First-principles data

r2SCAN+rVV10 run on CF3 adsorbed on bare RuAl(110), coverage 1.00 per nm², intact (remark: at best metastable, as a reacted form is lower in r2SCAN+rVV10) finished: shortest bond length between an F atom of the adsorbate and an Ru atom of the surface = 2.37 Å, shortest bond length between an C atom of the adsorbate and an Ru atom of the surface = 2.08 Å, largest Δr(C–F) upon adsorption = 0.129 Å